Q: What does vdW-DF2 give for Hf2PdSb3 [P-4m2]?
A: The V/N is 24.5 Å3/atom.

Q: What does HSE06+D3(BJ) give for HfTiSe<sub>2</sub>Te<sub>2</sub> [P2/m] (uniaxial strain ∥ [010]: -2%)?
A: The V/N is 24.2 Å3/atom.